Formula & Space group & Method & Remark & Magnetic moment [μ_B/atom] \\
\hline
Mg3PoSe2 & Cc & r2SCAN+rVV10 & - & 0.00 \\
PO2 & R3 & r2SCAN+D4 & - & 0.00 \\
Ni2FeTaO6 & R3 & r2SCAN+U & - & 0.00 \\
LiSi2BO6 & C2 & DFT (r2SCAN) & - & 0.00 \\
HgCs2S2 & I4/mmm & DFT (PBE) & - & 0.00 \\
ReScSr2O6 & P2_1/c & DFT (r2SCAN) & - & 0.00 \\
VP2O7 & P21/c & PBE+U & the magnetic order is undecided & 0.10 \\
ilmenite-type VMnO3 & P-1 & r2SCAN+U+rVV10 & - & 0.00 \\
Cs3V2Br7 & Cmmm & r2SCAN+U & - & 0.00 \\
rock-salt YS & Fm-3m & DFT (r2SCAN) & - & 0.00 \\
Os3Ta5C & P6_3/mcm & DFT (r2SCAN) & - & 0.00 \\
BiPtCs6 & Fm-3m & DFT (r2SCAN) & - & 0.00 \\